r²SCAN run on CsTl₄F₅ [P2₁/m, No. 11] finished: magnetic moment = 0.00 μ_B/atom
r2SCAN+rVV10 run on AgAlCl₅ [C2/m, No. 12] finished: calculated minimum vertical gap between the valence and conduction bands = 0.76 eV
r²SCAN run on CaBeF4 [I41/a] finished: ρ = 3.20 g/cm^3, ΔE vs. competing phases = 12 meV per atom, cohesive energy per atom = 5.46 eV per atom
HSE run on Cs₂S₃ [Cmc2₁, No. 36] finished: calculated minimum vertical gap between the valence and conduction bands = 2.47 eV